Calculated properties

non-crystalline In-Zn oxide of metal composition In:Zn = 1:2, In atom (bonded to 5 O; 3.52 Å from the defect) at interstitial H (charge -1; as a hydroxyl; nearest metals Zn at 2.5 Å, Zn at 2.6 Å, Zn at 2.7 Å, Zn at 2.8 Å and Zn at 2.9 Å) by r2SCAN meta-GGA (remark: such values missed their lab check, which had only other elements; a learned potential made the glass; it may ionize in a larger cell; metals trap two of the electrons, and in HSE06 such forms are almost never as stable as charge +1; includes a lasting rearrangement of the glass) => ¹¹⁵In C_Q 170 MHz, η (EFG) 0.66
Al₇ScN₈ [Cm], Pd replacing Sc (Pd_Sc), alloy with ordered site occupancies by r2SCAN meta-GGA (remark: the spin is unsure) => number of unpaired electrons (q = +3) 0.0, number of unpaired electrons (q = +2) 1, number of unpaired electrons (q = +1) 2, number of unpaired electrons (q = 0) 3, number of unpaired electrons (q = -1) 2, number of unpaired electrons (q = -2) 1
Al₈SbAs₇ [F-43m], Ni replacing Al (Ni_Al), ordered alloy, 16e site, 3 As + 1 Sb neighbours at a mean 2.49 Å by HSE06 hybrid DFT (remark: less sure for a partly filled d or f shell; this method missed its lab check) => (-/0) level relative to the valence band maximum 0.49 eV, (-/0) level's depth below the conduction band minimum 1.17 eV
solid Mn(C13H19)(CO)2 (C13H19 has SMILES C=CCCc1c(C)c(C)c(C)[c-]1C), P21/c molecular solid, 4 f.u. in each primitive cell, hypothetical packing borrowed from the analogous rhenium compound by rev-vdW-DF2 (remark: this method missed its lab check on differences between like compounds; this functional's sublimation energies depend on the pseudopotentials) => magnitude of the static lattice energy (vibrations neglected) 110.8 kJ mol⁻¹, sublimation enthalpy at 298 K, estimated as the static lattice energy magnitude minus 2RT 105.8 kJ mol⁻¹, E_coh (relative to isolated molecules at the in-crystal geometry) 113.0 kJ mol⁻¹, single-molecule energy change on optimisation in vacuo from the solid-state geometry -2.3 kJ mol⁻¹
Mg replacing B next to a vacant N site in a free-standing h-BN monolayer by HSE06 hybrid DFT (remark: such values missed their lab check) => (0/+) level relative to the valence band maximum -0.12 eV, ε(+1/0) vs. vacuum -6.69 eV, (-/0) level relative to the valence band maximum 4.46 eV, ε(0/-1) vs. vacuum -2.10 eV
cubic CaF₂, Na-H pair (Na_Ca–Hᵢ), most stable geometry for each charge state by r2SCAN meta-GGA (remark: not checked against measurements) => relaxation volume in charge state 0 3.9 Å3, minimum dE_f/dε over defect orientations for biaxial tensile strain in the (001) plane, charge state 0 -68 meV/%, largest (most positive or least negative) strain derivative of the formation energy among defect orientations, (001) biaxial tension, q = 0 -13 meV/%, strain derivative of the defect formation energy for uniaxial stress along [110] (tensile strain positive), charge state 0, minimum over defect orientations -45 meV/%, rate of change of the formation energy with uniaxial-stress tensile strain along [110], q = 0, highest value over orientations 9 meV/%
Si vacancy near the relaxed Si₀.₅Ge₀.₅(001)/SiO₂ interface, z = 4.9 Å into Si₀.₅Ge₀.₅, with z = 0 at interface 2, site surrounded by 2 Ge and 2 Si nearest neighbours by r2SCAN meta-GGA (remark: one site in one model; shallow levels aren't counted; the defect moves or rebonds away from this site; its rebonding leaves an atom further out short of a bond) => equilibrium trap charge state with the Fermi level at Ev of Si₀.₅Ge₀.₅ 0.00 e, stable charge q at the Si₀.₅Ge₀.₅ conduction-band edge Fermi level position -2 e
shorted metal-ferroelectric-metal structure of Pca2_1 ZrO₂(111) with Ru(0001) as top and bottom electrodes, 6 cation planes thick, hcp Ru strained to fit the film, abrupt single-domain model, polarization counted from cubic fluorite, polarized from bottom to top, with one O vacancy just under cation plane 3 from the bottom (by its place in the cubic fluorite), on a site that is threefold in the bulk, one per 46 Å², neutral cell by r2SCAN+rVV10 (remark: not checked against measurements) => minimum vacancy–zirconium separation after structural relaxation 2.30 Å, minimum vacancy–oxygen separation after structural relaxation 2.20 Å
Re adatom on free-standing single-layer hexagonal BN with an SW defect by HSE06+rVV10 on r2SCAN+rVV10 geometries (remark: the same calculation in r2SCAN+rVV10 missed its lab check) => saddle-point energy for permeation relative to the free atom 0.76 eV, saddle-point energy for permeation through the sheet, relative to an adatom on the pristine sheet 0.97 eV
gas-phase reaction of V(N(CH₃)₂)4 with SiH₄ to form V(N(CH₃)₂)3(SiH₃) and HN(CH₃)₂ by r2SCAN-D4//ωB97X-D3(BJ) (remark: not checked against measurements) => enthalpic barrier at 298 K from infinitely separated reactants along the doublet reaction path 123.8 kJ mol⁻¹
CoCl₂(10-14) with one added CoCl₂ unit, reaction Co* + Cl* + C2H6(g) → Co(C2H5)* + HCl(g) at the added Co atom (originally bonded to 4 Cl), surface unit cell of 1.49 nm² by HSE06-D3(BJ)//r2SCAN+rVV10 (remark: not checked against measurements; another spin state is close in energy) => reaction energy of the ligand's uptake 2.43 eV
a shorted capacitor of wurtzite Al0.67Sc0.33N (0001) between Pt(111) electrodes, 8 cation planes thick, ordered alloy with zigzag chains of the rarer cation, fcc Pt strained to fit the film, abrupt single-domain model, with Ru in place of the metal of the electrode's first plane at its top interface, polarized toward the top interface, at the interface that the polarization points toward by r2SCAN+rVV10 (remark: not checked against measurements) => distance along the interface normal from the film's last cations to the 1st electrode layer 2.34 Å, buckling Δz of the first electrode plane 0.43 Å, area-normalized Bader charge of the adjacent half-electrode -4.39 e/nm², avg. Bader charge, outermost film N -2.18 e, largest outward offset of the film's N from its terminal cation layer -0.27 Å